Calculated properties

formula; symmetry; case; theory; remark; highest zone-center phonon frequency [cm-1]
CrRh4; I4/m; +1% uniaxial strain along [100], other dimensions held; DFT (PBEsol); without LO-TO splitting; 228